First-principles data

| formula | system | functional | remark | result |
|---|---|---|---|---|
| a Si dangling bond (backed by three Si) near the interface of HfO2/SiO2 on Si(001) (model 2) | 0.6 Å into the Si from interface 1, the upper (001) face of Si against SiO2, total charge 0, reaction: Si• + H2 → Si-H + H | hybrid DFT (HSE06) | one path at one site in one model; the products have a lower arrangement; this method missed its lab check | energy of the transition state relative to the final state 0.05 eV; reaction energy ΔE$_{r}$ (E$_{FS}$ − E$_{IS}$) 1.09 eV |
| an O vacancy near the interface of amorphous SiO2 on amorphous InGaZnO4 (model 2) | 5.3 Å into the amorphous SiO2 from interface 2, total charge +1, reaction: among the atoms of Si-H-Si, a step that breaks O-Si and Si-H and forms Si-Si and O-H | DFT (r2SCAN) | one path at one site in one model; a more direct path may be much lower; an end point may not be fully relaxed; may include a change elsewhere in the stack; more than one step, with one saddle converged; the products have a lower arrangement; not checked against measurements | energy of the transition state relative to the final state 1.34 eV |